According to RPBE on rescaled rev-vdW-DF2 geometries, substitutional P at the Mo site 1.5 Å below the Si-terminated Mo₃Si(110) surface (P does not stay on-site when relaxed) (remark: the same calculation in rev-vdW-DF2 missed its lab check on pure metals) has a substitution energy (P taken from gaseous PH3 minus 3/2 H2, Mo returned to solid Mo) of 0.42 eV and a segregation energy (from the like site 4.1 Å deep, negative if this site is favored) of -0.71 eV.

At the r2SCAN+rVV10 level, a loss peak (mostly the Si-H stretch of SiH bonded to two C and Si) in the infrared difference spectrum (after less before, reacting groups only, field normal to the surface, 20 cm-1 line width) of the step C2H2(g) → C2H2* (at the two atoms of one dimer (bare Si and bare Si)) on otherwise H-covered 3C-SiC(001)-2×1 (computational cell 1.5 nm² in area) (remark: the product may have lower forms) shows a harmonic wavenumber of 2214 cm-1.